Computed values

aqueous cleavage of the Al-O bond of [Al(OH)3-OSi(OH)3]⁻ (a cluster model of a silicate of Al) by water, hydrolysis in pure water, 3 additional explicit water molecules / ωB97M-V/SMD//B3LYP-D4 (remark: this method missed its lab check; the metal has fewer neighbors than in many solids, so may react far more easily than its film; the metal may hold too few waters; ωB97M-V's barriers on metals are below measured ones; forms with a further bridge, which can be much lower, were left out) / Gibbs energy barrier at 25 °C (largest rise from the reactants or any minimum reached first): 73.1 kJ/mol / log10 of the Eyring rate per bond in s⁻¹ (25 °C, in pure water): 0.0
Wulff-shaped particle of tetragonal (P42/nmc) HfO2, with water at a chemical potential of -1.5 eV from a free molecule's energy at 0 K, from bulk and surface energies alone / r2SCAN+rVV10 (remark: this method missed its lab check; rough under about 2 nm) / equivalent sphere diameter below which it is more stable than the monoclinic (P21/c) phase (at that phase's density): 0.64 nm
N/Ge(100), coverage 9.4 N nm⁻², adsorbed on the clean p(2×2) buckled-dimer reconstruction, lateral cell area of 1.28 nm² / r2SCAN+rVV10 (remark: a rebuilt layer, which a real surface needn't reach; from a provisional projection) / mean N-Ge ICOHP (added N bonded to 3 Ge, with at least one of those over 0.6 Å above it): -6.82 eV / mean N-Ge bond order ICOBI (added N bonded to 3 Ge, with at least one of those over 0.6 Å above it): 0.85
pristine TiN(100), reaction [C2H3O2]* + Zr(NMe2)4 → NMe2* + [C2H3O2]Zr(NMe2)3* (Zr(NMe2)4 = tetrakis(dimethylamido)zirconium) at a full inhibitor layer of acetic acid (bound by AcOH → C2H3O2* + ½ H2; 5.6 per nm²), A = 1.78 nm², P = 10 Pa / transition-state theory on rev-vdW-DF2//r2SCAN+rVV10 (remark: not checked against measurements; a higher saddle may lie on the way; an unconfirmed saddle; with estimated vibrations) / log10 of the reverse rate constant in s⁻¹ (250 °C): 0.8
trigonal Te (space group P3121), Ti interstitial (Ti_i) / r2SCAN+rVV10 (remark: this charge state isn't settled) / distance from the Ti atom to its nearest neighbour, Te (charge +3): 2.69 Å / distance from the Ti atom to its nearest neighbour, Te (charge +2): 2.65 Å / distance from the Ti atom to its nearest neighbour, Te (charge +1): 2.61 Å / distance from the Ti atom to its nearest neighbour, Te (charge -1): 2.64 Å
amorphous In-Ga-Zn-O (In:Ga:Zn = 1:1:4), Zn atom (neighbours O at 1.89, 2.01 and 2.46 Å; nearest metal Zn at 2.87 Å; 1.51 Å from the defect) with the most spin in its sphere at an O vacancy holding one H (charge 0; as H on metal; the missing O was bonded to 4 Zn; nearest metals Zn at 1.5 Å, Zn at 2.3 Å, Zn at 2.9 Å, Zn at 3.1 Å and Zn at 3.2 Å) / r2SCAN meta-GGA (remark: not checked against measurements; a learned potential made the glass; it may ionize in a larger cell; the isotropic part lacks core polarization; this form is never the stable one in HSE06) / isotropic ⁶⁷Zn hyperfine coupling: 564 MHz / principal ⁶⁷Zn hyperfine value (smallest in size): 554 MHz / principal ⁶⁷Zn hyperfine value (middle in size): 556 MHz / principal ⁶⁷Zn hyperfine value (largest in size): 582 MHz
bare C54-TiSi2(001) slab, tetrakis(dimethylamido)hafnium adsorbed on a full inhibitor layer of aniline (bound by aniline → C6H6N* + H*; 4.5 per nm²), less one molecule per cell,, lateral cell area: 1.57 nm² / rev-vdW-DF2//r2SCAN+rVV10 (remark: not checked against measurements; other bonds change too; the slab has a lower form) / molecular adsorption energy (negative if bound): -0.79 eV
AlBrI2(a) → AlBrI(a) + I(a) on the Al-terminated (110) face of Al3Ta / RPBE//rev-vdW-DF2 (remark: this method puts whole depositions too far uphill) / reaction energy (each species adsorbed separately): 0.16 eV
a-C:H (36 at.% H, C96H54), one He atom, TS geometry at one supercell's bottleneck, centred 1.75 Å from the nearest atom of the empty host, with a closest He–H contact of 1.84 Å / r2SCAN+rVV10 (remark: the glass is a bond-switching model) / harmonic wavenumber of the guest with the glass held still (highest mode): 470 cm-1 / harmonic wavenumber of the guest with the glass held still (2nd highest mode): 190 cm-1
isolated slab with 6 metal-atom layers built from bulk P42/nmc Hf0.5Zr0.5O2 in the (101) orientation, indexed on a 3.6 × 3.6 × 5.2 Å cell, Hf and Zr in alternate planes, bare, doped with 1 Ti for Hf per 45 Å² cell, dopants in the outermost cation layer / r2SCAN+rVV10 (remark: not checked against measurements; the doped film is only metastable; the k-mesh can miss a band edge) / ionisation energy (face near the dopants): 6.92 eV / ionisation energy (far face): 7.15 eV / electron affinity (face near the dopants): 3.88 eV / electron affinity (far face): 4.11 eV / calculated band gap (counting any surface states): 3.04 eV
dissociative electron ionisation of an isolated FeCl2(CO)3 molecule giving neutral FeCl(CO)3, Cl⁺ and 2 outgoing electrons / ωB97M-V//ωB97X-D3(BJ) (remark: not checked against measurements; far from the other functionals; a ground state's spin is unsure) / thermochemical threshold energy at 0 K: 16.13 eV
Ir (space group Fm-3m), O interstitial migration, p(H2O) = p(H2) = 1 bar, assuming a dilute solution and no compound formation / RPBE + harmonic transition-state theory on rescaled r2SCAN geometries and vibrations (remark: the same calculation in r2SCAN missed its lab check on diffusivities) / log10 of the permeability in atoms/(m s) (100 °C): -74.2 / log10 of the permeability in atoms/(m s) (400 °C): -32.0 / log10 of the permeability in atoms/(m s) (800 °C): -12.3